| formula | symmetry | functional | result |
|---|---|---|---|
| intermetallic Li4ZnAl3 | P-4m2 | r2SCAN | plasma frequency 5.48 eV; square root of the mean-square Fermi velocity 10.1 ×10⁵ m/s; ρλ 17.4 ×10⁻¹⁶ Ω m²; lowest Drude plasma frequency 5.30 eV; largest principal plasma frequency 5.56 eV; product of resistivity and electron mean free path along the most favourable axis 16.6 ×10⁻¹⁶ Ω m² |
| LaSb2P | Pm | r2SCAN+rVV10 | N_5d(EF) of La in states/(eV·La atom) 0.003; N_4f(EF) of La in states/(eV·La atom) 0.003; N_5s(EF) of Sb in states/(eV·Sb atom) 0.002; N_5p(EF) of Sb in states/(eV·Sb atom) 0.018; N_3p(EF) of P in states/(eV·P atom) 0.001 |
| Nb6NiGa2 | P-62m | r2SCAN | magnitude of e²qQ/h at the Ga site 23.6 MHz; frequency of the uppermost Ga NQR line 11.8 MHz |
| intermetallic LaMg2Ag2 | I4/mmm | r2SCAN | ρλ along the worst axis 12.0 ×10⁻¹⁶ Ω m² |
| Rb2ZnSnSe4 | I-42m | r2SCAN + SOC | spin splitting of the valence band 0.00 meV; spin-orbit-induced spin splitting in the conduction band 0.00 meV |
| intermetallic Ca5Pt2Bi | I4/mcm | r2SCAN | σ_abs/V for a small spherical nanoparticle in water at λ = 400–700 nm 19 μm²/μm³; σ_abs/V for a small spherical nanoparticle in water at λ = 700–1350 nm 12 μm²/μm³ |
| intermetallic Hf2PtAu6 | C2/m | r2SCAN | mean Bader charge on hafnium atoms 1.94 e; mean Bader charge on platinum atoms -0.89 e; mean Bader charge on gold atoms -0.50 e |
| Fr3RbHg2F9 (francium rubidium mercury fluoride) | P-3m1 | r2SCAN | dNN(Hg–F) 2.19 angstrom; dNN(Rb–F) 2.63 angstrom; dNN(Fr–F) 3.24 angstrom |